Sc3InO6 (R-3), Y substituting for Sc (site 1 of 2), 1 in 12; DFT-HSE06 (remark: doubtful: it includes the strain energy of another functional's geometry); ΔE_sub 0.35 eV